Computed values

NbSn$_{2}$S$_{6}$ (space group C2/m, no. 12), using the VSn$_{2}$S$_{6}$ cell parameters by HSE06+D3(BJ) → calculated band gap 0.00 eV
MnPt7 (space group I4/mmm), +2.25% uniaxial strain along [001] by SOGGA11 → mean density of states in a window of roughly ±0.4 eV centred on E$_{F}$ 1.128 states/eV per atom, maximum site-projected spin moment 3.846 Bohr magnetons
HfNb$_{4}$C$_{5}$ (space group R$\bar{3}$m, no. 166) by r2SCAN → density 8.839 g cm⁻³, mean nearest-neighbor separation 2.246 Å, lattice constant a 3.190 Å, unit-cell edge length c 39.03 Å, ⟨d$_{NN}$⟩ (Nb site, 6-fold coordination) 2.248 Å
C2H6N10O2 (space group P-1) by PET-OMat-S+D3(BJ) (machine-learned potential) → minimum optical phonon frequency ω$_{min}$ at the Γ point (imaginary modes negative) 63.57 cm⁻¹
Ga2SbP2As (space group Pmm2), on the lattice of Ga2AlP2As by PBEsol → calculated band gap 0.00 eV
C$_{34}$H$_{22}$S$_{4}$ (space group C2/m, no. 12), under 1 GPa pressure by DD-PBE0 (remark: doubtful: the k-mesh, or the interpolation on it, may be too coarse) → calculated lowest direct bandgap 1.504 eV
Sr$_{4}$Mg$_{4}$SnSb$_{3}$ (space group Pm, no. 6) by r2SCAN → ΔE$_{f}$ -0.75 eV/atom
Mg$_{3}$ZnPb$_{2}$S$_{4}$Se$_{2}$ (space group P1, no. 1) by optB88-vdW → calculated band gap 1.94 eV